DFT results

PBEsol on r2SCAN+rVV10 geometries run on a free-standing (100) film of 6 cation layers cut from polar orthorhombic (Pca21) ZrO2, polar axis c, 1×2 cell, bare, doped with 1 Al for Zr and 1 interstitial H per 51 Å² cell, dopants in the outermost cation layer (remark: the same calculation in r2SCAN+rVV10 missed its lab check; the doped film is only metastable; the doped film is only metastable with the dopants in the middle) finished: E_seg (referenced to the film center, negative if favorable) = -1.481 eV per Al
r2SCAN+rVV10 run on freestanding (001)-oriented monoclinic HfO2 (P21/c) thin film with a thickness of 6 cation layers, 2×1 cell, bare, doped with 1 Al for Hf and 1 interstitial H per 53 Å² cell, dopants in the outermost cation layer (remark: this method missed its lab check) finished: E_seg (referenced to the film center, negative if favorable) = -2.276 eV per Al